{"compound": "IrTi6Sb", "space_group": "Pm-3", "method": "r²SCAN+SOC", "electronic density of states near the Fermi level (within about 0.4 eV) [states/eV per atom]": 1.129, "ΔE_mix vs. Pm-3n Ti3Ir and Pm-3n Ti3Sb [meV per atom]": 1.674}